DFT results

full-Heusler Co2TiSi, double counting: fixed, kelvin: 600; r²SCAN+DMFT at 600 K with a fixed double counting; smaller of the magnetic-ion shares of the valence and conduction band edge states in DMFT, taken as 0 when no gap exists or a wide band sets it 0.00 %
Fe2Pt in I4/mmm, double counting: fixed, kelvin: 600; r²SCAN+DMFT at 600 K with a fixed double counting; smaller of the magnetic-ion shares of the valence and conduction band edge states in DMFT, taken as 0 when no gap exists or a wide band sets it 0.00 %